Computed values

r²SCAN gives a Ni-for-Si substitution in TiSi (titanium silicide) in Pnma a Ni Bader charge of -1.39 e, a local magnetic moment on Ni of 0 μB, a relaxation volume ΔV_rel of -0.1 Å^3, a closest Ni-Si contact of 2.26 Å and a closest Ni-Ti contact of 2.54 Å. r²SCAN predicts that an extra Ni atom in porous organosilicate glass (SiCOH) with two methyl groups to three Si (charge 0, mean over cells) (remark: the glass is a bond-switching model) has a Bader charge of nickel (Ni) at the beginning of the diffusion hop of 0.09 e, a net spin moment at the initial site of the migration path of 0.0 μB, a distance from Ni to its nearest atom at the start of migration of 1.70 Å and a network deformation energy of the glass in the initial configuration of the diffusion hop of 3.95 eV. r²SCAN gives an extra Ni atom in organosilicate glass (SiCOH) with one methyl group to three Si (0 charge state, average over supercells) (remark: the glass is a bond-switching model) a Bader charge of nickel (Ni) at the beginning of the diffusion hop of -0.06 e, a net spin moment at the initial site of the migration path of 0.0 μB, a distance from Ni to its nearest atom at the start of migration of 1.79 Å and a network deformation energy of the glass in the initial configuration of the diffusion hop of 3.68 eV. r²SCAN gives Ni hopping between interstitial positions in MoC (molybdenum carbide) in P-6m2 a Bader charge on Ni at the saddle point of -0.16 e, a Ni magnetic moment at the saddle point of 0.31 μB, a relaxation volume ΔV_rel at the transition state of 13.4 Å^3, a shortest Ni-C interatomic distance at the saddle point of 2.02 Å and a shortest Ni-Mo interatomic distance at the saddle point of 2.26 Å. r²SCAN gives an Ni atom dissolved interstitially in amorphous WO3 (charge state q = +3, lowest-energy site per supercell, averaged over supercells) (remark: a learned potential made the glass; charge or spin leaves the guest in some cells) a q_Bader(Ni) of 1.50 e and a N↑ − N↓ of 3 μB. r²SCAN predicts that Ni hopping between interstitial positions in NbN (niobium nitride) in P-6m2 has a QTAIM charge of Ni in the ground-state configuration of -0.24 e, a magnetic moment of the nickel atom in the minimum-energy configuration of 0.25 μB, a relaxation volume in the lowest-energy state of 13.5 Å^3, a nearest nickel-nitrogen separation in the lowest-energy state of 1.85 Å and a nearest nickel-niobium separation in the lowest-energy state of 2.35 Å. r2SCAN on r2SCAN+rVV10 geometries predicts that a surface Ni atom (bonded to 4 Si, and to I and Ti of the adsorbate; 0.2 Å above the adsorbate-free surface's top heavy atom) beside reacted TiI4 (split into I2Ti (on Ni and Si), I (on Si) and I (on Ni)) on clean NiSi(010) (Pnma setting, b the shortest axis) (surface coverage 0.89 nm⁻²) (remark: the thin slab distorts; the surface is metastable, as it has a lower form; other products may be lower) has a ground-state QTAIM charge of Ni of -0.44 e and an atoms-in-molecules (AIM) charge on Ni with the core vacancy present and its charge counted of -0.06 e. r²SCAN predicts that an Ni atom dissolved interstitially in amorphous Al2SiO5 (0 charge state, average over supercells) (remark: a learned potential made the glass) has a Bader charge of nickel (Ni) at the beginning of the diffusion hop of 0.03 e, a net spin moment at the initial site of the migration path of 0.0 μB, a distance from Ni to its nearest atom at the start of migration of 1.85 Å and a network deformation energy of the glass in the initial configuration of the diffusion hop of 0.73 eV. r²SCAN predicts that a single Ni interstitial in borosilicate glass containing four B per 15 Si atoms (+1 charge state, average over supercells) (remark: the glass is a bond-switching model) has a Bader atomic charge of Ni at the TS of the hop of 0.81 e, a net spin moment at the transition state of migration of 1 μB, a distance from Ni to its nearest atom at the transition state of migration of 2.07 Å and an E_strain of the glass (transition state of migration) of 0.82 eV. r²SCAN gives an extra Ni atom in amorphous GeSe (charge +1, mean over cells) (remark: a learned potential made the glass; charge or spin leaves the guest in some cells) a Bader charge of nickel (Ni) at the beginning of the diffusion hop of 0.10 e, a net spin moment at the initial site of the migration path of 1 μB, a distance from Ni to its nearest atom at the start of migration of 2.30 Å and a network deformation energy of the glass in the initial configuration of the diffusion hop of 1.32 eV. r²SCAN gives (111) cleavage with Ni occupying interstitial sites on the fracture plane in Si in Fd-3m (Ni coverage 1.95 atoms nm⁻² or 1 per 4 primitive 1×1 cells, no net cell charge, cleavage through a 2.36 Å interlayer gap, Ni on the relaxed free surface after separation) a Ni Bader charge of -0.39 e, a closest Ni-Si contact of 2.243 Å and a z(Ni) − z(topmost host atom) of -2.30 Å. r²SCAN gives an extra Ni atom in amorphous Ta2O5 (charge +2, mean over cells' lowest sites) (remark: a learned potential made the glass) a q_Bader(Ni) of 1.35 e and a N↑ − N↓ of 2 μB.